HfZrO4 (space group Pc), Ge on Hf's site, net spin 1 μB at charge -1 and 0 μB at charge -2 | HISS (remark: one charge is never the lowest (negative U); this method missed its lab check) | trap level E_t − E_v (-/2-) 4.28 eV | trap depth E_c − E_t (-/2-) 2.21 eV
Mn substituted for Mo at the (211) twin boundary of C11b-type MoSi2, one solute per 0.85 nm² of GB, occupying the Mo site that is most compressed | DFT-r2SCAN (remark: not checked against measurements) | impurity segregation energy with respect to a substitutional lattice site in bulk MoSi2 (negative if bound) -0.21 eV
single Bi atom on pristine α-Al2O3(0001) | r²SCAN+rVV10 (remark: this method missed its lab check on metal adatoms) | adsorption energy relative to the free atom (negative = bound) -0.890 eV
bixbyite In2O3, Os at the In position (Os_In), 6-fold O-coordinated In site, mean distance 2.18 Å, total magnetic moment 3 μB for q = +2 and 2 μB for q = +1 | DFT-HSE06 (remark: such energies were too low in their lab check) | vertical electron photoionization energy of the defect in charge state +1 1.24 eV
amorphous Al2O3 on amorphous InGaZnO4, O atom (bonded to 1 Ga at 1.97 Å, 1 Zn at 2.09 Å and 2 In at 2.11 to 2.45 Å; 1.2 Å from the defect's centre; 6.8 Å into the amorphous InGaZnO4 from the other interface) at an O vacancy (charge +2; 6.4 Å into the amorphous InGaZnO4 from the interface) in a stack | HSE06 ΔSCF (remark: atoms' shifts narrowly missed their lab check; one small model of the interface; includes a wider rearrangement of the stack; atoms move off their sites; the defect has rebonded away from its first site) | ΔBE(O 1s) vs. the interior mean of defect-free amorphous InGaZnO4 1.03 eV
amorphous 2:1:3 indium-gallium-zinc oxide, hydroxyl's O at interstitial H (charge +1) | LAK with a full core hole on r²SCAN geometries (remark: such values missed their lab check; a learned potential made the glass; some sites include a lasting rearrangement of the glass) | average defect-induced shift in the oxygen K-edge absorption onset over 29 sites, each referenced to the same atom without the defect 1.87 eV | O K-edge XANES onset shift vs. the same atom without the defect (min of 29 sites) 1.15 eV | highest value over 29 sites of the oxygen K-edge X-ray absorption onset shift, referenced to the same atom without the defect 2.64 eV | 1σ scatter of the energy shift of the O K-edge XAS onset over 29 sites 0.34 eV | E_onset(defect) − E_onset(defect-free) for the O K edge of the same atom, averaged over the 8 sites bound to 2 In and 1 Zn 1.83 eV | shift of the O K-edge absorption onset relative to the same atom without the defect, mean over the 3 sites bonded to 3 In 2.20 eV
gas-phase dissociation Sc(OAc)3⁺ (rearranged) → Sc(OAc)2 + OAc⁺ (rearranged) | ωB97M-V//ωB97X-D3(BJ) (remark: not checked against measurements) | energy of dissociation at 0 K 3.73 eV
the aqueous cleavage of the Si-N bond of SiF3-NHSiF3 (a cluster model of silicon nitride) by OH⁻, 3 further explicit waters, etchant at 1 mol/L, an alternative to the lowest path found, associative path | ωB97M-V/SMD//B3LYP-D4 (remark: this method missed its lab check; ωB97M-V's Si-N barriers are far below those from measured etch rates) | activation free energy at 25 °C (largest rise from the reactants or any earlier minimum) 84.7 kJ mol⁻¹
monoclinic HfO2, Al–Lu complex (Al_Hf–Lu_Hf), charge -1, spin 1/2, about C1 symmetry, nucleus: Al with 6 O at 1.85 to 2.16 Å, part of the defect, 1.89 Å from the atom with the most spin | r²SCAN on HSE06 geometries (remark: this charge is never the stable one) | ²⁷Al nuclear quadrupole coupling constant (NQCC) -3.32 MHz | net spin within the atom's Voronoi cell -0.005 electrons
an extra Rh atom in densified amorphous SiO2, Fermi level at mid-gap | PBEsol on r²SCAN geometries (remark: not checked against measurements; the glass is a bond-switching model) | energetically favored charge state 0.00 e
aqueous cleavage of the Ge-O bond of Ge(GeH3)3-OH (a cluster model of germanium) by acid hydrolysis with H3O⁺, extra explicit waters: 3, etchant: 1 M, mechanism: associative | PBE0-D3(BJ)/SMD//B3LYP-D4 (remark: this method missed its lab check; the vibrations don't confirm a saddle) | activation free energy at 25 °C (largest rise from the reactants or any earlier minimum) 31.9 kJ mol⁻¹ | log10 of the per-bond transition state theory rate in s⁻¹ at 25 °C in 1 M etchant 7.2
amorphous SiO2 film surface carrying 4.1 fluorine atoms per nm², etch step (*O)SiF3 + Cl2(g) → *OCl + SiClF3(g) (Cl2 breaking the last Si-O back bond; once the site has reacted with 2 HF), initial Si site coordination: 3 F at 1.56/1.57/1.57 Å + 1 O at 1.60 Å, A_cell = 1.45 nm² | ωB97M-V//r²SCAN+rVV10 (remark: not checked against measurements; a better way to the gas may need less; one patch of a glass that a learned potential made; one site of one small amorphous model; the surface is metastable, as it has a lower form) | E_des(product) 0.30 eV
the reaction Sc(N(CH3)2)3(g) + SiH4(g) → ScSi(s) + CH3NCH2(g) + 2 HCN(g) + 7/2 H2(g) + 2 CH4(g) | optB88-vdW//rev-vdW-DF2 (remark: this method missed its lab check, putting depositions too far uphill) | ΔE_el for the reaction 2.88 eV | Δ_rG at 200 °C, p_i = 1 bar for every gas -1.90 eV | Δ_rG at 300 °C, p_i = 1 bar for every gas -2.75 eV | Δ_rG at 400 °C, p_i = 1 bar for every gas -3.61 eV
A-La2O3, Fe at the La position (Fe_La), total magnetization (μB): 6 for q = +1, 5 for q = 0 | HISS (remark: the host also self-traps holes; such values missed their lab check) | vertical emission energy for radiative hole capture at charge state 0 0.11 eV | vertical photoionisation energy for hole release from charge state +1 2.48 eV
interstitial H atom near the interface of a SiO2 layer on Si(110), z = 1.3 Å into a-SiO2 (z = 0 at interface 1), nearest bonded atoms 2 Si at q = +1 and 1 Si at q = -1 | DFT-HSE06 (remark: one site in one model; its rebonding leaves an atom further out short of a bond; its depth differs with its charge; this method missed its lab check) | (+1/-1) charge transition level above the Si VBM 0.83 eV | trap depth below the Si conduction band, +1/-1 transition 0.30 eV | defect level (+1/-1) above E_V of a-SiO2 4.36 eV | separation between the amorphous SiO2 conduction-band edge and the +1/-1 trap level, E_C − E_t 3.11 eV
reaction IrCp(CO)2* → Ir(cyclo[CCHCHCHCH])(CO)2* + H* on Si-terminated IrSi(011) (axes b < a < c) | harmonic transition-state theory on optB88-vdW//rev-vdW-DF2 (remark: the same calculation in rev-vdW-DF2 missed its lab check on barriers; an adsorbate's ring lies on the surface, and has nearly left its metal) | log10 of the reverse reaction rate per site in s⁻¹ at unit coverages and 300 °C 2.9
unsupported (001) nanosheet of 6 cation layers taken from the Pbcn polymorph of GeO2 (isostructural with α-PbO2), indexing cell 4.3 × 5.3 × 4.8 Å, surface cell 2×1, H2O coverage per face: 5 per 46 Å² | r²SCAN+rVV10 (remark: not checked against measurements; some molecules are loosely bound and turn easily; sensitive to the arrangement of H; the k-mesh can miss a band edge) | mean IE of the two faces 7.34 eV | E_vac − E_CBM averaged over both faces 4.15 eV | calculated electronic band gap (counting any surface states) 3.19 eV
amorphous Ga-Zn oxide (Ga:Zn = 5:1), Ga atom (bonded to 4 O at 1.80 to 1.89 Å) (the lower in coupling of 2 such), defect-free, quenched sample 4 | HSE06 on r²SCAN geometries (remark: such values missed their lab check; a learned potential made the glass) | ⁷¹Ga NMR quadrupolar coupling parameter C_Q 13.9 MHz
GaP, Cl at the P position (Cl_P), charge 0, atom: Cl with 4 Ga at 2.37 to 2.90 Å, part of the defect | PBEsol ΔSCF on r²SCAN geometries (remark: such values missed their lab check, which had only other elements; one k-point can split like atoms by about 0.3 eV) | Cl 2p XPS chemical shift vs. Cl on the P site (q = +2) -1.14 eV
germanium diffusion in bulk face-centered cubic iridium | RPBE (remark: the same calculation in r2SCAN missed its lab check) | energy difference between substitutional Ge and the most stable state of Ge there 0.00 eV | ΔE(Ge_Ir–V_Ir) vs. the lowest-energy Ge configuration there 1.24 eV
monoclinic ZrO2 (space group P21/c), Be on Zr's site, charge 0, atom: Be with 3 O at 1.54 to 1.61 Å and 1 Zr at 2.79 Å, part of the defect | r²SCAN ΔSCF (remark: such values missed their lab check, which had only other elements; metastable, as the same atoms form a lower defect; functionals differ on Be's initial-state shifts) | Be 1s BE shift due to initial-state effects, relative to the Be-on-Zr defect at q = -2 0.75 eV | core-hole screening contribution to the Be 1s binding-energy shift with respect to substitutional Be_Zr with charge -2 0.02 eV
2H-MoS2 (space group P63/mmc), N–Re complex (N_S–Re_Mo), 2H phase, experimental lattice parameters, 0 charge state, Cs symmetry | DFT-r2SCAN | length of the defect's N-Re bond 2.014 Å | net integrated spin magnetization 0 μB
clean Ru(0001) surface, band of the C-O stretch of CO bonded to W (the higher in wavenumber of 2 such; one mode per cell) at the reacting site before the step W(CO)5* → W(CO)4* + CO* (earlier: W(CO)6 dissociates at its bond to CO), in-plane cell area of 1.0 nm² | DFT-PBEsol (remark: such values missed their lab check in r2SCAN+rVV10) | ν̃_harm 2068 cm^-1
the first transition state in the aqueous cleavage of the Sn-O bond of Sn(OH)3-OGa(OH)2(H2O) (a cluster model of an oxide of In, Ga, Zn or Sn, such as IGZO or ITO) by HF2⁻, 3 further explicit waters, etchant at 1 mol/L, a path on which the metal first binds the new group; at this point: Sn-F forms and H transfer | B3LYP-D4/C-PCM | distance between the central Sn and the leaving O 2.159 Å | magnitude of the imaginary vibrational frequency 44 cm^-1 | d(Sn–F) of the forming bond 3.107 Å | angle between the forming bond and the leaving-group bond 90 deg